At the BEEF-vdW on rescaled rev-vdW-DF2 geometries level, Ni in place of one Al atom 5.4 Å below the Al-terminated Al3Ti(110) surface (remark: the same calculation in rev-vdW-DF2 missed its lab check on pure metals) shows an energy change on replacing one Al with Ni (solid Al and ferromagnetic solid Ni reservoirs) of 0.45 eV.
According to transition-state theory on rev-vdW-DF2//r2SCAN+rVV10 (no better than guessing on published processes), the initial uptake of MoO2Cl2 with no inhibitor on Cl/Si(100)-(2×1) (1 Cl per dimer atom) vs a-HfO2 (OH density 6.7 nm⁻²) (gas-phase precursor at a pressure of 10 Pa) (remark: this method missed its lab check on sticking probabilities; first steps on ideal surfaces, not a film's selectivity; one patch of a glass that a learned potential made; the limits are for a further step that takes 1 s or no time; this approach missed its lab check on selectivity) has a lower bound on log10 of the ratio of the uptake rate on Cl-terminated Si to that on HfO2 at 250 °C of -15.3, a lower bound on log10 of the ratio of the uptake rate on Cl-terminated Si to that on HfO2 at 400 °C of -15.8, a lower bound on log10 of the ratio of the uptake rate on Cl-terminated Si to that on HfO2 at 550 °C of -15.8, an upper limit at 250 °C of log10(uptake rate on Cl-terminated Si / uptake rate on HfO2) of -8.4, an upper limit at 400 °C of log10(uptake rate on Cl-terminated Si / uptake rate on HfO2) of -7.6 and an upper limit at 550 °C of log10(uptake rate on Cl-terminated Si / uptake rate on HfO2) of -6.7.
According to rev-vdW-DF2, the reaction SiH2Cl* → SiHCl* + H* on Co/Si-terminated CoSi2(110) has a Si–H distance in the transition state, breaking bond of 2.24 Å, a TS imaginary mode frequency with a frozen slab (absolute value) of 447 cm-1, a q_ads(TS), net Bader charge of -0.02 e and a ΔE_ZPE‡ for the forward reaction of -0.06 eV.
According to optB88-vdW//rev-vdW-DF2, atomic F adsorbed on Si/Ti-terminated C54-TiSi2(131) (axes a < b < c) (remark: the same calculation in rev-vdW-DF2 missed its lab check on binding energies) has a Gibbs adsorption energy within the harmonic approximation at 200 °C and 10 Pa of -4.90 eV, a Gibbs adsorption energy within the harmonic approximation at 300 °C and 10 Pa of -4.69 eV and a Gibbs adsorption energy within the harmonic approximation at 400 °C and 10 Pa of -4.49 eV.
According to r2SCAN-D4//ωB97X-D3(BJ), dissociative electron attachment to gas-phase TiCl4(NH3) yielding Cl⁻ and TiCl3(NH3) (remark: not checked against measurements) has a 0 K thermochemical threshold energy of 0.07 eV.
At the RPBE//rev-vdW-DF2 level, the reaction RuF* → Ru* + F* on Ru(0001) precovered with 9.8 NH per nm² (surface cell area 1.02 nm²) (remark: this method puts whole depositions too far uphill; the layer rearranges into a higher form than its reference, and a lower one may exist) shows a reaction energy for separately adsorbed reactants and products of 1.00 eV.
At the r2SCAN level, Al substituting for Sc at the Σ11 (113)[1-10] symmetric tilt grain boundary in L12 Al3Sc (one antisite atom per 1.11 nm²) (remark: not checked against measurements) shows a solute segregation energy to the energetically preferred site from a substitutional site in bulk Al3Sc (negative if bound) of -1.01 eV.
At the r2SCAN+rVV10//rev-vdW-DF2 level, the reaction CuO(hfac)* → Cu(hfac)* + O* on Cu(111) (hfac: hexafluoroacetylacetonate) (remark: the same calculation in rev-vdW-DF2 missed its lab check) shows a transition-state energy relative to the adsorbed reactant of 0.49 eV.
At the rev-vdW-DF2 level, the reaction Al(Me-amd)(CH3)* → Al(Me-amd)* + CH3* on Al-terminated θ-CuAl2(001) precovered with 8.2 N per nm² (1.46 nm² cell, Me-amd: N,N'-dimethylacetamidinate) (remark: this method missed its lab check on clean surfaces' barriers; the saddle has no imaginary mode on a rigid slab; the surface itself rearranges; the search may have missed a lower arrangement of the layer; may include a further rebuilding of the surface; it binds differently on the clean surface) shows a transition-state destabilization relative to the clean surface, both energies referenced to the gas (positive = less stable) of -0.62 eV.
At the PBEsol level, TiO2 in the rutile structure with Sn occupying 6 of the Ti sites in 8 formula units (one SQS supercell relaxed to zero stress, Cm symmetry) (remark: not checked against measurements) shows a min. optical phonon freq. at Γ (24 atoms/cell, no NAC) of 83 cm-1 and a highest Γ-point optical phonon frequency (24-atom cell, without LO-TO splitting) of 748 cm-1.
According to r2SCAN, a pair made of H in an interstitial position and Hf-site Ti (H_i–Ti_Hf) in zircon-type HfSiO4 (charge +1, C1 symmetry, local vibrational mode: the highest of 4, mainly a stretch of O-H) has a mode frequency (harmonic) of 3369 cm-1, a harmonic frequency with the defect's H replaced by D of 2452 cm-1 and a harmonic LVM frequency with one ¹⁶O located 0.99 Å from the defect H replaced by ¹⁸O of 3358 cm-1.
According to HSE06, near-interfacial V_O defect with one Cl atom added, a-SiO2 on a-InGaZnO4, model #2 (z = 1.7 Å into amorphous SiO2, with z = 0 at interface 1) (remark: one site in one model; not checked against measurements) has a binding energy of Cl relative to a free Cl atom (positive if bound), charge state 0 before and after binding of 2.79 eV.